Calculated properties

gaseous Te(NHMe)(NEtMe), name: (ethylmethylamido)(methylamido)tellurium / binary-encounter-Bethe (BEB) theory on G0W0 levels//ωB97X-D3(BJ) (remark: not checked against measurements) / electron energy at the peak of the ionisation cross section 68 eV